DFT results

With ωB97M-V//ωB97X-D3(BJ), we obtain for the gas-phase DI process e⁻ + PtO(OH) → 2e⁻ + PtO⁺ + OH (remark: not checked against measurements; unsure, as CCSD(T) disagrees) a thermochemical onset at 0 K of 13.00 eV.

With B2GP-PLYP-D3(BJ)//ωB97X-D3(BJ), we obtain for the gas-phase dissociative electron attachment e⁻ + SiF3(OMe) → SiF2(OMe)⁻ + F (remark: not checked against measurements) a thermochemical onset at 0 K of 5.03 eV.

Calculations on the reaction CS2(g) + e⁻ → CS⁻(g) + S(g) with ωB97M-V//ωB97X-D3(BJ) (remark: not checked against measurements) yield a thermochemical onset at 0 K of 4.52 eV.

Calculations on the gas-phase dissociative electron attachment e⁻ + Rh(Me-amd)2 → Rh(Me-amd)⁻ + Me-amd (Me-amd: N,N'-dimethylacetamidinato) with B2GP-PLYP-D3(BJ)//ωB97X-D3(BJ) (remark: not checked against measurements; a ground state's spin is unsure) yield a thermochemical onset at 0 K of 3.84 eV.